DFT results

formula	symmetry	functional	remark	result
Fe6Co2PtNi	P4mm	EAM (force field)	doubtful: it relaxed to a cell whose proportions differ from the given one's by over 8%	shear modulus (Hill average) 71.18 GPa; Young's modulus (Hill average) 189.4 GPa; elastic constant C11 231.2 GPa; elastic constant C12 169.4 GPa; elastic constant C13 164.1 GPa; elastic constant C33 222.1 GPa
TiCu5Au4	C2/m	EAM (force field)	-	shear modulus (Hill average) 28.32 GPa; Young's modulus (Hill average) 78.30 GPa; highest zone-centre vibration of the computed cell 251.0 cm⁻¹; energy of mixing from TiAu9 and TiCu9 in the C2/m structure -112.6 meV/atom; Poisson's ratio (Hill average) 0.383; longitudinal speed of sound in a polycrystal 3.355 km/s
Ru3Pd3Al4Ga2	C2/m	PET-OMAD-S (machine-learned potential)	-	shear modulus (Hill average) 84.90 GPa; Young's modulus (Hill average) 219.7 GPa; highest zone-centre vibration of the computed cell 364.4 cm⁻¹; energy of mixing from RuPdGa2 and RuPdAl2 in the P4/mmm structure -2.072 meV/atom; Poisson's ratio (Hill average) 0.294; longitudinal speed of sound in a polycrystal 5.727 km/s
Ti5MnRh4	P4/mmm	PET-OMat-S (machine-learned potential)	-	shear modulus (Hill average) 53.80 GPa; Young's modulus (Hill average) 146.8 GPa; elastic constant C11 265.3 GPa; elastic constant C12 114.3 GPa; elastic constant C13 160.4 GPa; elastic constant C33 228.1 GPa